DFT results

Within HSE06 on r²SCAN geometries, a Zn atom (neighbours O at 1.92, 1.97 and 2.03 Å; nearest metal Ga at 2.87 Å; 3.82 Å from the defect) at an O vacancy holding one H (charge 0; as H on metal; the missing O was bonded to 1 Ga and 3 Zn; nearest metals Ga at 1.6 Å, Zn at 1.8 Å, Zn at 2.2 Å, Zn at 3.7 Å and Zn at 3.8 Å) in low-density amorphous InGaZnO4 (4.75 g/cm³) (remark: not checked against measurements; a learned potential made the glass; the isotropic part lacks core polarization; this form is never the stable one in HSE06) is found to have a Fermi contact term a_iso for ⁶⁷Zn of 139 MHz, a ⁶⁷Zn hyperfine tensor eigenvalue closest to zero of 129 MHz, a ⁶⁷Zn hyperfine principal value (intermediate in magnitude) of 133 MHz and a ⁶⁷Zn HFC tensor principal value of greatest magnitude of 155 MHz.

A Zn atom (neighbours O at 1.85, 1.86 and 1.98 Å; nearest metal Zn at 2.73 Å; 2.29 Å from the defect) at an O vacancy (charge +1; the missing O was bonded to 1 Ga and 2 Zn; nearest metals Zn at 1.7 Å, Ga at 1.7 Å, Zn at 2.3 Å, Zn at 2.6 Å and Ga at 3.3 Å) in amorphous In-Ga-Zn-O (In:Ga:Zn = 1:3:6) was studied in LAK on r²SCAN geometries (remark: not checked against measurements; a learned potential made the glass; the isotropic part lacks core polarization; this form is never the stable one in HSE06), where its Fermi contact term a_iso for ⁶⁷Zn equals -7.9 MHz, its ⁶⁷Zn hyperfine tensor eigenvalue closest to zero equals -7.0 MHz, its ⁶⁷Zn hyperfine principal value (intermediate in magnitude) equals -7.5 MHz and its ⁶⁷Zn HFC tensor principal value of greatest magnitude equals -9.3 MHz.

A Zn atom (neighbours O at 1.90, 1.98 and 2.10 Å; H at 1.68 Å; nearest metal Zn at 2.78 Å; 1.68 Å from the defect) at an O vacancy holding one H (charge 0; as H on metal; the missing O was bonded to 1 Ga and 3 Zn; nearest metals Ga at 2.0 Å, Zn at 2.0 Å, Zn at 2.3 Å, Zn at 2.6 Å and Ga at 3.5 Å) in a-GaZnO (Ga:Zn = 1:2) was studied in HSE06 on r²SCAN geometries (remark: not checked against measurements; a learned potential made the glass; the isotropic part lacks core polarization; this form is never the stable one in HSE06), where its Fermi contact term a_iso for ⁶⁷Zn equals 15.6 MHz, its ⁶⁷Zn hyperfine tensor eigenvalue closest to zero equals 14.2 MHz, its ⁶⁷Zn hyperfine principal value (intermediate in magnitude) equals 14.6 MHz and its ⁶⁷Zn HFC tensor principal value of greatest magnitude equals 17.9 MHz.

A Zn atom (neighbours O at 1.95, 1.96 and 1.97 Å; nearest metal Zn at 2.84 Å; 2.08 Å from the defect) with the most spin in its sphere at an O vacancy (charge +1; the missing O was bonded to 4 Zn; nearest metals Zn at 1.9 Å, Zn at 2.1 Å, Zn at 2.3 Å, Zn at 3.1 Å and In at 3.5 Å) in amorphous In-Ga-Zn-O (In:Ga:Zn = 1:1:4) was studied in HSE06 on r²SCAN geometries (remark: not checked against measurements; a learned potential made the glass; the isotropic part lacks core polarization; this form is never the stable one in HSE06), where its Fermi contact term a_iso for ⁶⁷Zn equals 253 MHz, its ⁶⁷Zn hyperfine tensor eigenvalue closest to zero equals 243 MHz, its ⁶⁷Zn hyperfine principal value (intermediate in magnitude) equals 243 MHz and its ⁶⁷Zn HFC tensor principal value of greatest magnitude equals 272 MHz.

A Zn atom (neighbours O at 1.95, 1.95 and 1.98 Å; nearest metal Zn at 2.65 Å; 1.37 Å from the defect) with the most spin in its sphere at an O vacancy (charge +1; the missing O was bonded to 1 Ga and 3 Zn; nearest metals Zn at 1.4 Å, Zn at 2.1 Å, Zn at 2.2 Å, Ga at 2.3 Å and Zn at 3.4 Å) in a-GaZnO (Ga:Zn = 1:5) was studied in DFT (r2SCAN) (remark: not checked against measurements; a learned potential made the glass; the isotropic part lacks core polarization; this form is never the stable one in HSE06), where its Fermi contact term a_iso for ⁶⁷Zn equals 304 MHz, its ⁶⁷Zn hyperfine tensor eigenvalue closest to zero equals 290 MHz, its ⁶⁷Zn hyperfine principal value (intermediate in magnitude) equals 294 MHz and its ⁶⁷Zn HFC tensor principal value of greatest magnitude equals 327 MHz.

Within DFT (r2SCAN), a Zn atom (neighbours O at 1.93, 1.99 and 2.02 Å; nearest metal In at 2.80 Å; 1.91 Å from the defect) at an O vacancy (charge +1; the missing O was bonded to 4 Zn; nearest metals Zn at 1.9 Å, Zn at 1.9 Å, Zn at 2.0 Å, Zn at 2.4 Å and Zn at 3.4 Å) in a-InZnO (In:Zn = 1:2) (remark: not checked against measurements; a learned potential made the glass; it may ionize in a larger cell; the isotropic part lacks core polarization; this form is never the stable one in HSE06) is found to have a Fermi contact term a_iso for ⁶⁷Zn of 111 MHz, a ⁶⁷Zn hyperfine tensor eigenvalue closest to zero of 105 MHz, a ⁶⁷Zn hyperfine principal value (intermediate in magnitude) of 108 MHz and a ⁶⁷Zn HFC tensor principal value of greatest magnitude of 119 MHz.

Within HSE06 on r²SCAN geometries, a Zn atom (neighbours O at 1.98, 2.04, 2.09 and 2.35 Å; nearest metal Zn at 2.76 Å; 1.94 Å from the defect) at an O vacancy (charge +1; the missing O was bonded to 1 In and 3 Zn; nearest metals Zn at 1.9 Å, Zn at 1.9 Å, Zn at 2.5 Å, In at 2.6 Å and In at 3.3 Å) in a-InZnO (In:Zn = 1:3) (remark: not checked against measurements; a learned potential made the glass; it may ionize in a larger cell; the isotropic part lacks core polarization; this form is never the stable one in HSE06) is found to have a Fermi contact term a_iso for ⁶⁷Zn of 212 MHz, a ⁶⁷Zn hyperfine tensor eigenvalue closest to zero of 205 MHz, a ⁶⁷Zn hyperfine principal value (intermediate in magnitude) of 206 MHz and a ⁶⁷Zn HFC tensor principal value of greatest magnitude of 224 MHz.

A Zn atom (neighbours O at 1.89, 1.90, 2.12 and 2.19 Å; nearest metal Ga at 2.87 Å; 3.87 Å from the defect) at an O vacancy (charge +1; the missing O was bonded to 2 Ga and 1 Zn; nearest metals Ga at 1.9 Å, Ga at 1.9 Å, Zn at 2.8 Å, Ga at 3.2 Å and Ga at 3.3 Å) in amorphous In-Ga-Zn-O (In:Ga:Zn = 1:3:2) was studied in HSE06 on r²SCAN geometries (remark: not checked against measurements; a learned potential made the glass; the isotropic part lacks core polarization; this form is never the stable one in HSE06), where its Fermi contact term a_iso for ⁶⁷Zn equals -4.4 MHz, its ⁶⁷Zn hyperfine tensor eigenvalue closest to zero equals -4.2 MHz, its ⁶⁷Zn hyperfine principal value (intermediate in magnitude) equals -4.4 MHz and its ⁶⁷Zn HFC tensor principal value of greatest magnitude equals -4.6 MHz.

Within DFT (r2SCAN), a Zn atom (neighbours O at 1.91, 1.96 and 1.97 Å; nearest metal Zn at 2.85 Å; 2.38 Å from the defect) at an O vacancy holding one H (charge 0; as H on metal; the missing O was bonded to 1 Ga and 3 Zn; nearest metals Ga at 1.9 Å, Zn at 2.4 Å, Zn at 2.6 Å, Ga at 2.8 Å and Zn at 2.9 Å) in a-GaZnO (Ga:Zn = 1:1) (remark: not checked against measurements; a learned potential made the glass; the isotropic part lacks core polarization; this form is never the stable one in HSE06) is found to have a Fermi contact term a_iso for ⁶⁷Zn of 140 MHz, a ⁶⁷Zn hyperfine tensor eigenvalue closest to zero of 130 MHz, a ⁶⁷Zn hyperfine principal value (intermediate in magnitude) of 134 MHz and a ⁶⁷Zn HFC tensor principal value of greatest magnitude of 155 MHz.

A Zn atom (neighbours O at 1.92, 1.96, 1.97 and 1.99 Å; H at 1.77 Å; nearest metal Ga at 2.91 Å; 1.77 Å from the defect) at an O vacancy holding two H (charge +1; as two H on metals; the missing O was bonded to 2 Ga and 2 Zn; nearest metals Ga at 2.2 Å, Zn at 2.4 Å, Ga at 2.4 Å, Zn at 2.6 Å and Ga at 3.6 Å) in a-GaZnO (Ga:Zn = 2:1) was studied in DFT (r2SCAN) (remark: a learned potential made the glass; the isotropic part lacks core polarization; this form is never the stable one in HSE06), where its Fermi contact term a_iso for ⁶⁷Zn equals -38.8 MHz, its ⁶⁷Zn hyperfine tensor eigenvalue closest to zero equals -23.8 MHz, its ⁶⁷Zn hyperfine principal value (intermediate in magnitude) equals -37.4 MHz and its ⁶⁷Zn HFC tensor principal value of greatest magnitude equals -55.1 MHz.

A Zn atom (neighbours O at 1.94, 1.95 and 1.95 Å; nearest metal Zn at 2.81 Å; 2.3 Å from the defect) at an O vacancy (charge +1; the missing O was bonded to 4 Zn; nearest metals Zn at 1.8 Å, Zn at 2.1 Å, Zn at 2.3 Å, Zn at 2.6 Å and Zn at 3.6 Å) in amorphous In-Zn oxide (In:Zn = 1:5) was studied in HSE06 on r²SCAN geometries (remark: not checked against measurements; a learned potential made the glass; it may ionize in a larger cell; the isotropic part lacks core polarization; this form is never the stable one in HSE06), where its Fermi contact term a_iso for ⁶⁷Zn equals 140 MHz, its ⁶⁷Zn hyperfine tensor eigenvalue closest to zero equals 132 MHz, its ⁶⁷Zn hyperfine principal value (intermediate in magnitude) equals 134 MHz and its ⁶⁷Zn HFC tensor principal value of greatest magnitude equals 154 MHz.

A Zn atom (neighbours O at 1.95, 1.99, 2.04 and 2.44 Å; nearest metal Zn at 2.97 Å; 1.84 Å from the defect) at an O vacancy (charge +1; the missing O was bonded to 4 Zn; nearest metals Zn at 1.8 Å, Zn at 1.8 Å, Zn at 1.9 Å, Zn at 2.1 Å and Ga at 3.4 Å) in amorphous In-Ga-Zn oxide (In:Ga:Zn = 5:1:6) was studied in DFT (r2SCAN) (remark: not checked against measurements; a learned potential made the glass; it may ionize in a larger cell; the isotropic part lacks core polarization; this form is never the stable one in HSE06), where its Fermi contact term a_iso for ⁶⁷Zn equals 140 MHz, its ⁶⁷Zn hyperfine tensor eigenvalue closest to zero equals 133 MHz, its ⁶⁷Zn hyperfine principal value (intermediate in magnitude) equals 134 MHz and its ⁶⁷Zn HFC tensor principal value of greatest magnitude equals 152 MHz.